Calculated properties

## Pd2Ni (Immm), (110) surface, 10.8 Å film
SOGGA results
net magnetization: 0.5 μB/atom

## Mn2AuN (R-3m), (11-20) surface, 5.7 Å film
HSE results
net magnetization: 1.8 μB/atom

## Pt2NiAg (R-3m), (11-20) surface, 6.8 Å film
HSE results
net magnetization: 0.5 μB/atom

## Zr3Fe2Rh (101) (P4/mmm), film thickness 12.0 Å
vdW-DF-cx results
net magnetization: 0.3 μB/atom

## Ce3In2 (Immm)
GGA-PBEsol results
net magnetization: 0.4 μB/atom

## U2TlSe6 (Immm)
HSE results
net magnetization: 0.5 μB/atom

## delafossite SmCuO2
HSE results
net magnetization: 1.2 μB/atom

## MgTbNi (001) (Cmcm), film thickness 9.9 Å
GGA-PBEsol results
net magnetization: 2.0 μB/atom

## Rh5Al, (101) film, about 11 Å thick ({331} on the underlying cubic axes), with Co for the outermost Rh
HSE results
net magnetization: 0.5 μB/atom

## PrMnSi (P4/nmm)
HISS results
net magnetization: 2.3 μB/atom

## IrNi (R-3m), (10-10) surface, 5.3 Å film
r2SCAN+rVV10 results
net magnetization: 0.5 μB/atom

## FeCuO (P4/nmm)
MVS results
remark: not the ground state
net magnetization: 1.3 μB/atom

## SrRuPb2O6 (P21/c)
AM05 results
net magnetization: 0.2 μB/atom

## SmRh2B2C (I4/mmm)
PBEsol+U results
net magnetization: 0.9 μB/atom

## MnFeCoPd8 (Cm)
r²SCAN results
net magnetization: 1.1 μB/atom

## RhCu5, (010) film, about 7 Å thick, with Ni for the outermost Cu
GGA-PBEsol results
net magnetization: 0.4 μB/atom